At the rev-vdW-DF2 level, solid W(iPr-guan)(C3H7N)Cl3 (C3H7N has SMILES CC(C)[N-2]) (molecular solid with P1̄ symmetry, 2-formula-unit primitive cell, idealized ordered version of a disordered crystal) shows a ⟨W–Cl⟩ of 2.386 angstrom, a ⟨W–N⟩ of 2.004 angstrom, a smallest intermolecular Cl–H separation of 2.68 angstrom, a smallest intermolecular C–H separation of 2.76 angstrom and a shortest intermolecular hydrogen–hydrogen contact distance of 2.24 angstrom.